* a-In–Ga–Zn–O with cation ratio In:Ga:Zn = 1:1:2, interstitial H (charge 0; as H on metal; nearest metals Zn at 1.8 Å, Ga at 2.7 Å, Zn at 2.9 Å, In at 2.9 Å and In at 3.2 Å): r2SCAN meta-GGA (remark: not checked against measurements; a learned potential made the glass; the structure isn't a minimum in HSE06; this form is never the stable one in HSE06) standard deviation of the whole ESR pattern from In, Ga and H hyperfine splittings 19.8 mT, standard deviation of the whole ESR pattern from In, Ga and H hyperfine splittings (without the nucleus that adds most) 4.7 mT, participation ratio of the spin (as a share of a cell of about 160 atoms) 0.030
* a-In–Ga–Zn–O with cation ratio In:Ga:Zn = 2:1:2, O vacancy (charge +1; the missing O was bonded to 1 In, 1 Ga and 1 Zn; nearest metals In at 2.1 Å, Zn at 2.2 Å, Ga at 2.5 Å, Zn at 3.4 Å and Zn at 3.5 Å): HSE06 on r2SCAN geometries (remark: not checked against measurements; a learned potential made the glass; it may ionize in a larger cell; this form is never the stable one in HSE06) standard deviation of the whole ESR pattern from In, Ga and H hyperfine splittings 330.1 mT, standard deviation of the whole ESR pattern from In, Ga and H hyperfine splittings (without the nucleus that adds most) 19.8 mT, participation ratio of the spin (as a share of a cell of about 160 atoms) 0.044
* amorphous Ga-Zn-O with Ga:Zn = 1:1, O vacancy holding two H (charge +1; as two H on metals; the missing O was bonded to 2 Ga and 1 Zn; nearest metals Ga at 2.0 Å, Zn at 2.0 Å, Ga at 2.4 Å, Zn at 3.1 Å and Ga at 3.2 Å): HSE06 on r2SCAN geometries (remark: not checked against measurements; a learned potential made the glass; the structure isn't a minimum in HSE06; this form is never the stable one in HSE06) standard deviation of the whole ESR pattern from In, Ga and H hyperfine splittings 14.2 mT, standard deviation of the whole ESR pattern from In, Ga and H hyperfine splittings (without the nucleus that adds most) 8.9 mT, participation ratio of the spin (as a share of a cell of about 160 atoms) 0.045
* amorphous In-Ga-Zn oxide (In:Ga:Zn = 4:2:3), O vacancy (charge +1; the missing O was bonded to 2 In and 1 Ga; nearest metals Ga at 1.7 Å, In at 2.0 Å, In at 2.1 Å, In at 3.1 Å and Ga at 3.2 Å): r2SCAN meta-GGA (remark: not checked against measurements; a learned potential made the glass; this form is never the stable one in HSE06) standard deviation of the whole ESR pattern from In, Ga and H hyperfine splittings 126.2 mT, standard deviation of the whole ESR pattern from In, Ga and H hyperfine splittings (without the nucleus that adds most) 71.8 mT, participation ratio of the spin (as a share of a cell of about 170 atoms) 0.093